First-principles data

pristine (0001) facet of β-phase Si$_3$N$_4$, Si atom (in Cl2HSi; bonded to H and 2 Cl, and to N of the surface) of reacted SiHCl3 (split into Cl2HSi (on N and Si) and Cl (on Si)), coverage 0.67 per nm²
functional: HSE06 ΔSCF on r2SCAN+rVV10 geometries
remark: not checked against measurements; the surface is metastable, as it has a lower form; other products may be lower
Si 2p3/2 core-level shift relative to Si bonded to H and 3 Cl in gas-phase SiHCl$_3$: -1.12 eV